DFT results

h-boron nitride, B antisite on the N site (B_N), net spin 1 μB at charge -1 and 0 μB at charge -2 by DD-r²SCAN (remark: one vibration describes it poorly; other motions may carry the capture; such barriers missed their lab check, and real ones can be far lower) -> Marcus barrier for electron capture in charge state -1 0.01 eV
SiC in F-43m, interstitial Li at the C core of the Lomer edge dislocation, Burgers vector 1/2⟨110⟩, line along ⟨110⟩, glide plane (001), core structure: 5/7 ring, one defect per 12.3 Å of line by DFT-r2SCAN (remark: this method missed its lab check in Si; the crystal between the cell's cores is strongly sheared) -> defect–dislocation interaction energy at defect charge q = +1, with attraction counted as positive 1.50 eV
hydroxylated α-Al2O3(0001) surface bearing 5.1 terminal OH and 5.1 bridging OH per nm², reaction O-H* + Si2Cl6 → O-Si(SiCl3)Cl2* + HCl (first ligand exchange; SiCl3 = trichlorosilyl), 1.37 nm² cell by r²SCAN+rVV10 -> saddle-point distance R(H···Cl) of the bond formed in the reaction 1.88 angstrom, saddle-point distance R(Si···O) of the bond formed in the reaction 1.73 angstrom, TS bond length of the scissile O-H bond 1.03 angstrom, TS bond length of the scissile Si-Cl bond 2.54 angstrom
a bilayer of GaSe-type GaInS2 (S-In-Ga-S from the bottom) on SnSe2 sliding from AbC AccA to AbC BaaB stacking, sites lettered from the bottom, anions in capitals, strained to a common lattice by r²SCAN+rVV10 (remark: not checked against measurements) -> lattice constant a 3.759 angstrom, biaxial strain Δa/a0 of the SnSe2 sheet -1.48 %, biaxial strain of the GaSe-type GaInS2 (S-In-Ga-S from the bottom) layer 1.34 %, magnitude of the electrostatic potential step across a lone GaSe-type GaInS2 layer on this lattice 0.342 V, change in the electrostatic potential jump, upper minus lower vacuum -19.5 mV, switchable 2D sheet polarization (half the size of the change in dipole per area normal to the plane) 0.086 pC/m
Al5W in P6322, interstitial C next to a vacancy of Al, vacancy on the 2b Al site by LAK + defect scattering theory (remark: not checked against measurements; only the initial slope, as a whole at.% may add far less) -> Δρ0,avg/c in the dilute limit 36.9 μΩ cm per at.%
hexagonal gallium nitride, Mg at the Ga position adjacent to As at the N position (Mg_Ga–As_N), in its lowest form at each charge by DFT-HSE06 (remark: the pair may not be bound; not checked against measurements) -> defect level E(0/-1) − Ev, hydrostatic strain with ΔV/V₀ = -1.5% 1.337 eV, defect level E(0/-1) − Ev, hydrostatic strain with ΔV/V₀ = +1.5% 1.309 eV, (0/-1) charge transition level above the VBM at -2% biaxial strain in the (001) plane 1.098 eV, (0/-1) charge transition level above the VBM at +2% biaxial strain in the (001) plane 1.363 eV, CTL (0/-1) referenced to the valence band edge at -1% strain, uniaxial loading along [100] 1.251 eV, CTL (0/-1) referenced to the valence band edge at +1% strain, uniaxial loading along [100] 1.319 eV
Al(C2H5)2F on Al-terminated ZrAl3(110) with the ZrAl₃-type (D0₂₃) structure by rev-vdW-DF2 (remark: this method missed its lab check; some starts fell apart, so it may be short-lived) -> binding energy to the surface (negative if bound) -1.69 eV, formation energy referenced to solid Al and gas-phase CH4, HF and H2 -0.18 eV
reaction HCOOH* → HCO* + OH* on Ru(10-15) precovered with 2.2 tmm per nm², 1.35 nm² cell, tmm: trimethylenemethane by harmonic transition-state theory on rev-vdW-DF2 (remark: this method missed its lab check on clean surfaces' barriers; the layer has a lower arrangement that the search missed; counts from the reactant's rearranged layer; the search may have missed a lower arrangement of the layer; any barrier to entering the layer is left out) -> log10(sr) at 300 °C, with sr the reactive sticking coefficient without blocking by the layer 0.0